Calculated properties

- (10-14) NiCl2, reaction Ni(NH2)* + Cl* → Ni vacancy + NiCl(NH2)(g) at a top Ni atom (originally bonded to 5 Cl), 1.44 nm² cell: RPBE//r2SCAN+rVV10 (remark: not checked against measurements) ΔE_des of the etch product 1.65 eV
- (110) ZnF2, reaction Zn(acac)* + F* → Zn vacancy + ZnF(acac)(g) at a top Zn atom (originally bonded to 5 F), 1.65 nm² cell: RPBE//r2SCAN+rVV10 (remark: not checked against measurements) ΔE_des of the etch product 1.07 eV
- wurtzite-type ZnO(10-10), clean surface, reaction ZnCl2(py)* + 2 H* (on O) → Zn vacancy holding 2 H + ZnCl2(py)(g) (py = pyridine) at a top Zn atom (originally bonded to 3 O), 1.34 nm² cell: r2SCAN+rVV10 (remark: not checked against measurements; a state may be metastable) ΔE_des of the etch product 3.24 eV
- amorphous ZrF4, reaction ZrCl* + 3 F* → Zr vacancy + ZrF3Cl(g) at a top Zr atom (originally bonded to 6 F), 1.39 nm² cell: ωB97M-V//r2SCAN+rVV10 (remark: not checked against measurements; one site of one small amorphous model) ΔE_des of the etch product 2.91 eV
- chlorinated (-111) facet of m-HfO2 carrying 9.2 Cl per square nanometre, reaction Hf(N2H4)* + 4 Cl* → Hf vacancy + HfCl4(N2H4)(g) at a top Hf atom (originally bonded to 4 O and 3 Cl), 1.31 nm² cell: RPBE//r2SCAN+rVV10 (remark: not checked against measurements; includes the strain of a crowded layer; may include a rearrangement of the surface) ΔE_des of the etch product 0.32 eV
- amorphous-phase AlOF, reaction AlBr* + 2 F* → Al vacancy + AlF2Br(g) at a top Al atom (originally bonded to 4 F and 2 O), in a rebuilt form of the surface, 1.39 nm² cell: RPBE//r2SCAN+rVV10 (remark: not checked against measurements; one site of one small amorphous model) ΔE_des of the etch product 2.74 eV
- F-terminated β-Ga2O3(010) (11.6 F/nm²), reaction GaCl* + 2 F* → Ga vacancy + GaF2Cl(g) at a top Ga atom (originally bonded to 3 F and 2 O), 1.37 nm² cell: HSE06-D3(BJ)//r2SCAN+rVV10 (remark: not checked against measurements; the surface is metastable, as it has a lower form) ΔE_des of the etch product 4.41 eV
- surface site with coordination number 5 on α-AlF3(01-12), reaction Al(NH2)2* + F* → Al vacancy + AlF(NH2)2(g) at a top Al atom (originally bonded to 5 F), 1.92 nm² cell: r2SCAN+rVV10 (remark: not checked against measurements) ΔE_des of the etch product 6.10 eV
- fluorinated α-phase Al2O3(0001) with 10.2 F per square nanometre, reaction Al(CH3)3* → Al vacancy + Al(CH3)3(g) at a top Al atom (originally bonded to 3 F and 3 O), in a rebuilt form of the surface, 1.37 nm² cell: RPBE//r2SCAN+rVV10 (remark: not checked against measurements; a state may be metastable; the starting site has a lower form; the surface has many rebuilt forms, and lower ones may exist) ΔE_des of the etch product 1.40 eV
- amorphous-phase HfOF2, reaction Hf(CH3)3* + F* → Hf vacancy + HfF(CH3)3(g) at a top Hf atom (originally bonded to 6 F), 1.39 nm² cell: r2SCAN+rVV10 (remark: not checked against measurements; one site of one small amorphous model) ΔE_des of the etch product 2.55 eV
- Cu(111) with an adatom, reaction CuCl(PEt3)* → CuCl(PEt3)(g) at the added Cu atom (originally bonded to 3 Cu), 1.37 nm² cell: RPBE//r2SCAN+rVV10 (remark: not checked against measurements) ΔE_des of the etch product 0.17 eV
- fluorinated bixbyite Y2O3(111) with 3.1 F/nm², reaction Y(acac)* + 2 F* → Y vacancy + YF2(acac)(g) at a top Y atom (originally bonded to 3 O and 3 F), 1.94 nm² cell: ωB97M-V//r2SCAN+rVV10 (remark: not checked against measurements; a state may be metastable) ΔE_des of the etch product 7.93 eV
- LaF3(0001), reaction La(NMe2)2* + F* → La vacancy + LaF(NMe2)2(g) at a top La atom (originally bonded to 9 F), 1.33 nm² cell: ωB97M-V//r2SCAN+rVV10 (remark: not checked against measurements; a state may be metastable) ΔE_des of the etch product 6.08 eV
- (100) HfF4, reaction Hf(CH3CN)* + 4 F* → Hf vacancy + HfF4(CH3CN)(g) at a top Hf atom (originally bonded to 6 F), 1.52 nm² cell: HSE06-D3(BJ)//r2SCAN+rVV10 (remark: not checked against measurements) ΔE_des of the etch product 4.06 eV
- fivefold-coordinated site on GaF3(01-12), reaction Ga(NMe2)2* + F* → Ga vacancy + GaF(NMe2)2(g) at a top Ga atom (originally bonded to 5 F), 2.01 nm² cell: r2SCAN+rVV10 (remark: not checked against measurements; a state may be metastable) ΔE_des of the etch product 4.65 eV
- (111) CdF2, reaction Cd(CH3)2* → Cd vacancy + Cd(CH3)2(g) at a top Cd atom (originally bonded to 7 F), 1.50 nm² cell: RPBE//r2SCAN+rVV10 (remark: not checked against measurements; a state may be metastable) ΔE_des of the etch product -0.90 eV